amorphous phase of In-Ga-Zn-O with 4:2:3 cation stoichiometry, Ga atom (bonded to 4 O; to 5 O without the defect; 2.38 Å from the defect) at interstitial H (charge +1; as a hydroxyl; nearest metals Ga at 2.4 Å, Zn at 2.5 Å, In at 2.5 Å, Zn at 2.7 Å and In at 2.7 Å) / LAK on r2SCAN geometries (remark: such values missed their lab check; a learned potential made the glass) / quadrupole coupling C_Q of ⁷¹Ga: -10.4 MHz
amorphous InGaZnO₄ with a low mass density of 4.75 g cm⁻³, Ga atom (bonded to 4 O; 3.20 Å from the defect) at interstitial H (charge -1; as H on metal; nearest metals In at 1.9 Å, In at 2.1 Å, In at 2.8 Å, In at 2.8 Å and Zn at 2.9 Å) / r²SCAN (remark: such values missed their lab check; a learned potential made the glass; the structure isn't a minimum in HSE06; usually not the lowest form at this charge) / quadrupole coupling C_Q of ⁷¹Ga: 20.0 MHz / field-gradient asymmetry η: 0.26
amorphous phase of In-Ga-Zn-O with 1:3:2 cation stoichiometry, Ga atom (bonded to 4 O at 1.79 to 1.89 Å), defect-free, quenched sample 7 / r²SCAN (remark: such values missed their lab check; a learned potential made the glass) / quadrupole coupling C_Q of ⁷¹Ga: -24.9 MHz / field-gradient asymmetry η: 0.42
amorphous In-Ga oxide (In:Ga = 1:1), Ga atom (bonded to 4 O; to 5 O without the defect; 2.43 Å from the defect) at interstitial H (charge -1; as a hydroxyl; nearest metals Ga at 2.4 Å, In at 2.6 Å, In at 2.7 Å, Ga at 2.8 Å and Ga at 2.9 Å) / r²SCAN (remark: such values missed their lab check; a learned potential made the glass; the structure isn't a minimum in HSE06; metals trap two of the electrons, and in HSE06 such forms are almost never as stable as charge +1; includes a lasting rearrangement of the glass) / quadrupole coupling C_Q of ⁷¹Ga: -10.5 MHz / field-gradient asymmetry η: 0.81
amorphous In-Ga-Zn oxide (In:Ga:Zn = 1:1:2), Ga atom (bonded to 4 O; 3.65 Å from the defect) at interstitial H (charge +1; as a hydroxyl; nearest metals Zn at 2.5 Å, Zn at 2.6 Å, Zn at 2.6 Å, Zn at 2.9 Å and Zn at 3.0 Å) / LAK on r2SCAN geometries (remark: such values missed their lab check; a learned potential made the glass; includes a lasting rearrangement of the glass; the sign means little, as η is near 1) / quadrupole coupling C_Q of ⁷¹Ga: -12.7 MHz
amorphous Ga-Zn-O with Ga:Zn = 1:1, Ga atom (neighbours O at 1.77, 1.84 and 1.88 Å; H at 1.65 Å; nearest metal Zn at 2.66 Å; 1.65 Å from the defect) at an O vacancy holding two H (charge 0; as two H on metals; the missing O was bonded to 2 Ga and 2 Zn; nearest metals Ga at 1.9 Å, Zn at 2.3 Å, Zn at 2.7 Å, Zn at 3.0 Å and Ga at 3.0 Å) / LAK on r2SCAN geometries (remark: such values missed their lab check; a learned potential made the glass; the sign means little, as η is near 1) / quadrupole coupling C_Q of ⁷¹Ga: -19.7 MHz / field-gradient asymmetry η: 0.90
amorphous phase of In-Ga-Zn-O with 2:1:2 cation stoichiometry, Ga atom (bonded to 5 O at 1.82 to 2.25 Å), defect-free, quenched sample 2 / r2SCAN with semicore states (remark: such values missed their lab check; a learned potential made the glass) / quadrupole coupling C_Q of ⁷¹Ga: -17.7 MHz
amorphous In-Ga-O with In:Ga = 3:1, Ga atom (bonded to 5 O; 3.11 Å from the defect) at an O vacancy holding one H (charge +1; as H on metal; the missing O was bonded to 3 In and 1 Ga; nearest metals Ga at 1.7 Å, In at 2.2 Å, In at 2.5 Å, Ga at 3.3 Å and In at 3.4 Å) / LAK on r2SCAN geometries (remark: such values missed their lab check; a learned potential made the glass; the sign means little, as η is near 1) / quadrupole coupling C_Q of ⁷¹Ga: -13.0 MHz
amorphous Ga-Zn-O with Ga:Zn = 5:1, Ga atom (bonded to 4 O at 1.84 to 1.94 Å), defect-free, quenched sample 2 / r²SCAN (remark: such values missed their lab check; a learned potential made the glass) / quadrupole coupling C_Q of ⁷¹Ga: 18.5 MHz / field-gradient asymmetry η: 0.32
amorphous phase of In-Ga-Zn-O with 10:1:1 cation stoichiometry, Ga atom (bonded to 5 O; 3.44 Å from the defect) at an O vacancy (charge +2; the missing O was bonded to 3 In and 1 Zn; nearest metals Zn at 2.1 Å, In at 2.2 Å, In at 2.3 Å, In at 2.3 Å and Ga at 3.4 Å) / LAK on r2SCAN geometries (remark: such values missed their lab check; a learned potential made the glass) / quadrupole coupling C_Q of ⁷¹Ga: -5.9 MHz
amorphous phase of In-Ga-Zn-O with 4:1:1 cation stoichiometry, Ga atom (bonded to 5 O; 2.96 Å from the defect) at an O vacancy holding one H (charge -1; as H on metal; the missing O was bonded to 2 In and 2 Ga; nearest metals Ga at 1.8 Å, Ga at 2.2 Å, In at 2.3 Å, In at 2.3 Å and Ga at 3.4 Å) / r²SCAN (remark: such values missed their lab check; a learned potential made the glass; the structure isn't a minimum in HSE06; it may ionize in a larger cell; metals trap two of the electrons, and in HSE06 such forms are almost never as stable as charge +1) / quadrupole coupling C_Q of ⁷¹Ga: 23.8 MHz / field-gradient asymmetry η: 0.32
amorphous In-Ga-Zn oxide (In:Ga:Zn = 2:2:1), Ga atom (bonded to 4 O at 1.82 to 1.89 Å) (the lower in coupling of 2 such), defect-free, quenched sample 7 / r²SCAN (remark: such values missed their lab check; a learned potential made the glass) / quadrupole coupling C_Q of ⁷¹Ga: -9.9 MHz / field-gradient asymmetry η: 0.61